Computed values

ionizing collision of an electron with a free MgH(NH$_2$) molecule producing Mg(NH$_2$) + H⁺ + 2e by CCSD(T)//ωB97X-D3(BJ) (remark: not checked against measurements) -> 0 K thermochemical threshold energy 16.59 eV
gas-phase dissociative electron attachment e⁻ + n-C4F9 → CF3CF2CF2CF + F⁻, parent molecule: nonafluorobutyl radical by ωB97M-V//ωB97X-D3(BJ) (remark: not checked against measurements) -> 0 K thermochemical threshold energy 1.35 eV